DFT results

Q: What does DFT (LDA) give for Fe8RuSi15 in No. 107?
A: The density of states within about 0.4 eV of the Fermi level is 0.476 states/eV per atom.